Computed values

The (100) surface of LiMnAs (P4/nmm) (3.8 Å film) was studied in r2SCAN (remark: not the ground state), where its work function equals 3.4 eV.
A (11-20)-oriented surface of WTaN2 (P3m1) (4.5 Å thin film) was studied in r2SCAN, where its work function equals 3.4 eV.
Within LDA, a (10-10)-oriented surface of hcp platinum (12.0 Å thin film) is found to have a work function of 6.0 eV. When Pt (fcc (A1), Fm-3m) is measured, the work function is 5.3 eV (thermionic).
Within PBEsol, a (010)-oriented surface of NiFeB2 (Amm2) (7.1 Å thin film) is found to have a work function of 4.8 eV.